orthorhombic Rb2KOCl (110) (space group Cmcm, no. 63), slab thickness = 7.9 Å
functional: HSE12s
calculated lowest direct band-gap energy E_dir: 1.690 eV

CaBiO2Cl (space group P21/m), (010) surface, 4.1 Å film
functional: LDA
calculated lowest direct band-gap energy E_dir: 3.121 eV